{"compound": "orthorhombic tin monosulfide (100)/cubic calcium fluoride (111) interface", "method": "r2SCAN+rVV10", "work of separation [J/m^2]": 0.258, "shortest interatomic distance across the interface [Å]": 2.84, "interface dipole potential [eV]": 0.127}
{"compound": "R-3m Bi2Se3(0001) on C2/m AlNbO4(001)", "method": "r2SCAN+rVV10", "work of separation [J/m^2]": 0.275, "shortest interatomic distance across the interface [Å]": 3.11, "interface dipole potential [eV]": -0.0753}
{"compound": "P213 RuSi(110) on F-43m BeS(110)", "method": "r2SCAN+rVV10", "work of separation [J/m^2]": 1.64, "shortest interatomic distance across the interface [Å]": 2.19, "interface dipole potential [eV]": 0.543}
{"compound": "tetragonal Mn₂Au(001)/L21 Co₂FeAl(110) interface", "method": "r2SCAN+rVV10", "work of separation [J/m^2]": 3.32, "shortest interatomic distance across the interface [Å]": 2.27, "contact potential across the interface [eV]": -0.896}
{"compound": "anti-bixbyite magnesium phosphide (110)/cubic boron arsenide (110) interface", "method": "r2SCAN+rVV10", "work of separation [J/m^2]": 1.06, "shortest interatomic distance across the interface [Å]": 1.99, "interface dipole potential [eV]": -1.40}
{"compound": "cubic niobium nitride (100)/rhombohedral strontium cyanamide (011̄2) interface", "method": "r2SCAN+rVV10", "remark": "this method failed a lab check: work of separation", "work of separation [J/m^2]": 0.849}
{"compound": "Fm-3m KBr(100) on Fm-3m LiF(100)", "method": "r2SCAN+rVV10", "work of separation [J/m^2]": 0.226, "shortest interatomic distance across the interface [Å]": 2.81, "interface dipole potential [eV]": 0.247}
{"compound": "cubic zinc aluminate (110)/cubic magnesium aluminate (110) interface", "method": "r2SCAN+rVV10", "work of separation [J/m^2]": 4.82, "shortest interatomic distance across the interface [Å]": 1.91, "interface dipole potential [eV]": 1.07}